Simulation summary

When the lithium tin oxide Li2Sn3O7 (P-1, no. 2) is calculated with r2SCAN+rVV10, the formation energy is -1.9 eV per atom.